clean TiN(100), reaction [C2H5O]* + Ru(EtCp)(dmpd) → dmpd* + [C2H5O]Ru(EtCp) (Ru(EtCp)(dmpd) = (2,4-dimethylpentadienyl)(ethylcyclopentadienyl)ruthenium) at a full inhibitor layer of ethanol (bound by EtOH → C2H5O* + ½ H2; 6.7 per nm²), less one molecule per cell,, in-plane cell area 1.78 nm², pressure of the gas 10 Pa by transition-state theory on rev-vdW-DF2//r²SCAN+rVV10 (remark: not checked against measurements; from a constrained structure, not a true saddle; the final products' energy is unknown; with estimated vibrations) -> log10 of the site-normalized net reaction rate in s⁻¹ at 150 °C, with competing channels neglected -65.6, log10 of the site-normalized net reaction rate in s⁻¹ at 250 °C, with competing channels neglected -53.3, log10 of the site-normalized net reaction rate in s⁻¹ at 350 °C, with competing channels neglected -45.0
amorphous Si3N4 with 4.3 NH2 and 4.3 NH per nm², carrying the product of Ru(dmbd)(CO)3 → Ru(dmbd)(CO)2* + CO, reaction Ru(dmbd)(CO)2* + H2 → Ru(dmbd)(CO)(H2)* + CO (with the co-reactant's H-H bond parted), in-plane cell area 1.16 nm², pressure of the gas 10 Pa by transition-state theory on HSE06-D3(BJ)//r²SCAN+rVV10 (remark: not checked against measurements; its edge-sharing tetrahedra may be unusually reactive; one patch of a glass that a learned potential made; the ligand could probably leave far faster unaided; the slab has a lower form; with estimated vibrations) -> log10 of the site-normalized net reaction rate in s⁻¹ at 150 °C, with competing channels neglected -22.0, log10 of the site-normalized net reaction rate in s⁻¹ at 250 °C, with competing channels neglected -17.3, log10 of the site-normalized net reaction rate in s⁻¹ at 350 °C, with competing channels neglected -14.1, log10 of the site-normalized net reaction rate in s⁻¹ at 450 °C, with competing channels neglected -11.8
clean Cu(111), reaction Si2Cl6 → Si2Cl5* + Cl* at a full inhibitor layer of butanethiol (bound by BuSH → C4H9S* + ½ H2; 6.1 per nm²), less one molecule per cell,, in-plane cell area 1.48 nm², pressure of the gas 10 Pa by transition-state theory on rev-vdW-DF2//r²SCAN+rVV10 (remark: not checked against measurements; the inhibitors move aside, over an unknown barrier; the product can fall back, so it assumes a further step that takes 1 s; with estimated vibrations) -> log10 of the site-normalized net reaction rate in s⁻¹ at 250 °C, with competing channels neglected -26.1, log10 of the site-normalized net reaction rate in s⁻¹ at 400 °C, with competing channels neglected -23.1, log10 of the site-normalized net reaction rate in s⁻¹ at 550 °C, with competing channels neglected -21.1
clean Mo(110), reaction MoCl5 → MoCl4* + Cl* at a full inhibitor layer of aniline (bound by aniline → C6H6N* + ½ H2; 2.6 per nm²), less one molecule per cell,, in-plane cell area 1.54 nm², pressure of the gas 10 Pa by transition-state theory on optB88-vdW//r²SCAN+rVV10 (remark: not checked against measurements; an upper limit; with estimated vibrations) -> log10 of the site-normalized net reaction rate in s⁻¹ at 250 °C, with competing channels neglected 4.1, log10 of the site-normalized net reaction rate in s⁻¹ at 400 °C, with competing channels neglected 4.1, log10 of the site-normalized net reaction rate in s⁻¹ at 550 °C, with competing channels neglected 4.0
a-HfO2 (6.7 OH/nm²), reaction C5HF6O2* + H* → Hhfac at a full inhibitor layer of hexafluoroacetylacetone (enol) (bound by Hhfac + OH* → C5HO2F6* + H2O; 2.5 per nm²), lateral cell area: 1.19 nm² by transition-state theory on ωB97M-V//r²SCAN+rVV10 (remark: r2SCAN+rVV10 missed its lab check on layers' densities and losses; one patch of a glass that a learned potential made) -> log10 of the site-normalized net reaction rate in s⁻¹ at 150 °C, with competing channels neglected -9.8, log10 of the site-normalized net reaction rate in s⁻¹ at 250 °C, with competing channels neglected -4.3, log10 of the site-normalized net reaction rate in s⁻¹ at 350 °C, with competing channels neglected -1.0, log10 of the site-normalized net reaction rate in s⁻¹ at 450 °C, with competing channels neglected 1.1
a-Ta2O5 (4.7 OH/nm²), reaction O-H* + MoO2Cl2 → O-MoO2Cl* + HCl at a full inhibitor layer of trimethoxy(propyl)silane (bound by Si(nPr)(OMe)3 + H* → SiC5H13O2* + CH4O; 1.6 per nm²), in-plane cell area 1.27 nm², pressure of the gas 10 Pa by transition-state theory on rev-vdW-DF2//r²SCAN+rVV10 (remark: not checked against measurements; one patch of a glass that a learned potential made; the slab has a lower form; with estimated vibrations) -> log10 of the site-normalized net reaction rate in s⁻¹ at 250 °C, with competing channels neglected 0.6, log10 of the site-normalized net reaction rate in s⁻¹ at 400 °C, with competing channels neglected 0.3, log10 of the site-normalized net reaction rate in s⁻¹ at 550 °C, with competing channels neglected 0.2
bare W(110), reaction Mo(CO)6 → Mo(CO)5* + CO*, 1.13 nm² cell, gas at 10 Pa by transition-state theory on optB88-vdW//r²SCAN+rVV10 (remark: r2SCAN+rVV10 missed its lab check on sticking probabilities; from a constrained structure, not a true saddle; the adsorbed molecule has a nearly broken bond; with estimated vibrations) -> log10 of the site-normalized net reaction rate in s⁻¹ at 150 °C, with competing channels neglected 4.2, log10 of the site-normalized net reaction rate in s⁻¹ at 250 °C, with competing channels neglected 4.1, log10 of the site-normalized net reaction rate in s⁻¹ at 350 °C, with competing channels neglected 4.1, log10 of the site-normalized net reaction rate in s⁻¹ at 450 °C, with competing channels neglected 4.0
amorphous Al2O3 with 7.2 OH per nm², reaction [C4H12NSi]* + Mo(MeCp)(CO)2(NO) → [C4H12NSi]Mo(MeCp)(CO)(NO)* + CO (Mo(MeCp)(CO)2(NO) = dicarbonyl(methylcyclopentadienyl)(nitrosyl)molybdenum) at a full inhibitor layer of bis(dimethylamino)dimethylsilane (bound by SiMe2(NMe2)2 + H* → SiC4H12N* + C2H7N; 1.8 per nm²), less one molecule per cell,, 1.11 nm² cell, gas at 10 Pa by transition-state theory on optB88-vdW//r²SCAN+rVV10 (remark: not checked against measurements; an unconfirmed saddle; one patch of a glass that a learned potential made; the slab has a lower form; with estimated vibrations) -> log10 of the site-normalized net reaction rate in s⁻¹ at 150 °C, with competing channels neglected -13.2, log10 of the site-normalized net reaction rate in s⁻¹ at 250 °C, with competing channels neglected -11.1, log10 of the site-normalized net reaction rate in s⁻¹ at 350 °C, with competing channels neglected -9.7
methylated amorphous SiO2 (a model of SiOCH), with 2.8 Si-CH3 and 1.4 OH per nm², reaction O-H* + MoCp2H2 → O-MoH(C5H5)2* + H2 (MoCp2H2 = bis(cyclopentadienyl)dihydridomolybdenum), 1.45 nm² cell, gas at 10 Pa by transition-state theory on rev-vdW-DF2//r²SCAN+rVV10 (remark: this method missed its lab check on sticking probabilities; one patch of a glass that a learned potential made; the slab may have a lower form; with estimated vibrations) -> log10 of the site-normalized net reaction rate in s⁻¹ at 150 °C, with competing channels neglected -13.5, log10 of the site-normalized net reaction rate in s⁻¹ at 250 °C, with competing channels neglected -11.1, log10 of the site-normalized net reaction rate in s⁻¹ at 350 °C, with competing channels neglected -9.4, log10 of the site-normalized net reaction rate in s⁻¹ at 450 °C, with competing channels neglected -8.2
amorphous TiO2 with 4.1 OH per nm², reaction O-[C4H12NSi]* + MoO2Cl2 → O-MoOCl2(O[C4H12NSi])* at a full inhibitor layer of bis(dimethylamino)dimethylsilane (bound by SiMe2(NMe2)2 + H* → SiC4H12N* + C2H7N; 2.0 per nm²), 1.46 nm² cell, gas at 10 Pa by transition-state theory on rev-vdW-DF2//r²SCAN+rVV10 (remark: not checked against measurements; one patch of a glass that a learned potential made; the product can fall back, so it assumes a further step that takes 1 s; with estimated vibrations) -> log10 of the site-normalized net reaction rate in s⁻¹ at 250 °C, with competing channels neglected -6.4, log10 of the site-normalized net reaction rate in s⁻¹ at 400 °C, with competing channels neglected -8.2, log10 of the site-normalized net reaction rate in s⁻¹ at 550 °C, with competing channels neglected -9.3
(3 NH2 + 1 NH3) per 4 top Al atoms on AlN(0001), reaction N-H* + MoO2Cl2 → N-MoO2Cl* + HCl, in-plane cell area 1.00 nm², pressure of the gas 10 Pa by transition-state theory on rev-vdW-DF2//r²SCAN+rVV10 (remark: this method missed its lab check on sticking probabilities; a higher saddle may lie on the way; a lower path may exist; includes a surface proton's move; other bonds change too; the adsorbed by-product has given its proton to another atom; the polar slab has an unscreened field; the saddle may be that of another motion) -> log10 of the site-normalized net reaction rate in s⁻¹ at 150 °C, with competing channels neglected -3.1, log10 of the site-normalized net reaction rate in s⁻¹ at 250 °C, with competing channels neglected -2.9, log10 of the site-normalized net reaction rate in s⁻¹ at 350 °C, with competing channels neglected -2.7, log10 of the site-normalized net reaction rate in s⁻¹ at 450 °C, with competing channels neglected -2.6
bare Pt(111), reaction RuCp2 → Ru(C5H5)* + C5H5* (RuCp2 = bis(cyclopentadienyl)ruthenium), 1.07 nm² cell, gas at 10 Pa by transition-state theory on optB88-vdW//r²SCAN+rVV10 (remark: r2SCAN+rVV10 missed its lab check on sticking probabilities; a higher saddle may lie on the way; crowded by its periodic images; its electronic state is in doubt; the adsorbed molecule has a nearly broken bond) -> log10 of the site-normalized net reaction rate in s⁻¹ at 150 °C, with competing channels neglected 4.2, log10 of the site-normalized net reaction rate in s⁻¹ at 250 °C, with competing channels neglected 3.9, log10 of the site-normalized net reaction rate in s⁻¹ at 350 °C, with competing channels neglected 3.4, log10 of the site-normalized net reaction rate in s⁻¹ at 450 °C, with competing channels neglected 1.7
clean Ru(0001), reaction AlMe2(OiPr) → AlMe(OiPr)* + Me* (AlMe2(OiPr) = isopropoxodimethylaluminium) at a full inhibitor layer of butanethiol (bound by BuSH → C4H9S* + ½ H2; 5.7 per nm²), less one molecule per cell,, in-plane cell area 1.57 nm², pressure of the gas 10 Pa by transition-state theory on optB88-vdW//r²SCAN+rVV10 (remark: not checked against measurements; from a constrained structure, not a true saddle; the product can fall back, so it assumes a further step that takes 1 s; the top may be a constrained point on the way into the layer; with estimated vibrations) -> log10 of the site-normalized net reaction rate in s⁻¹ at 150 °C, with competing channels neglected -1.1, log10 of the site-normalized net reaction rate in s⁻¹ at 250 °C, with competing channels neglected -3.9, log10 of the site-normalized net reaction rate in s⁻¹ at 350 °C, with competing channels neglected -5.7
bare C54-TiSi2(001), reaction Hf(NEtMe)4 → Hf(NEtMe)3* + NEtMe* (with further changes of bonds; Hf(NEtMe)4 = tetrakis(ethylmethylamido)hafnium), 1.57 nm² cell, gas at 10 Pa by transition-state theory on rev-vdW-DF2//r²SCAN+rVV10 (remark: this method missed its lab check on sticking probabilities; includes a rearrangement of the surface; its electronic state is in doubt; other bonds change too; the product can fall back, so it assumes a further step that takes 1 s; the saddle may be that of another motion; the slab has a lower form) -> log10 of the site-normalized net reaction rate in s⁻¹ at 150 °C, with competing channels neglected -1.0, log10 of the site-normalized net reaction rate in s⁻¹ at 250 °C, with competing channels neglected -0.6, log10 of the site-normalized net reaction rate in s⁻¹ at 350 °C, with competing channels neglected -0.4, log10 of the site-normalized net reaction rate in s⁻¹ at 450 °C, with competing channels neglected -0.2